First-principles data

Formula & Symmetry & System & Theory & Volume [Å³/atom] \\
\hline
orthorhombic Cd4MgHgSe4Te2 & Pmm2 & external pressure of 6 GPa & DFT (r2SCAN) & 27.6 \\
orthorhombic Zn7S3Se4 & Imm2 & (001)-plane biaxial strain: +0.5% & Stillinger-Weber (force field) & 21.6 \\
Ti2Nb2WRu3 & P4mm & - & hybrid DFT (HSE06) & 15.3 \\
triclinic AuAgF5 & P-1 & - & DFT (PBEsol) & 15.5 \\
monoclinic Ba2Re2Rh2As3P & C2 & external pressure of 4.5 GPa & DFT (r2SCAN) & 20.5 \\
monoclinic Li3Y3Pd2PtSi3 & Cm & Imm2-ordered & SOGGA11 & 16.9 \\
SrCaNI & P-3m1 & - & DFT (r2SCAN) & 24.9 \\
tetragonal CaCo2Sn2 & I4/mmm & - & DFT (PBEsol) & 19.3 \\